1. aqueous cleavage of the Si-O bond of Si(CH3)3-OSi(OH)3 (a cluster model of a silylated oxide or low-k film) by NH2OH (by its O), explicit solvation by 3 extra waters, 1 molar etchant, direct channel, not via an adduct: PBE0-D3(BJ)/SMD//B3LYP-D4 (remark: this method missed its lab check; a lower path may exist) activation free energy at 25 °C (largest rise from the reactants or any earlier minimum) 121.4 kJ/mol, log10(k_Eyring/s⁻¹) per bond at 25 °C with 1 mol/L etchant -8.5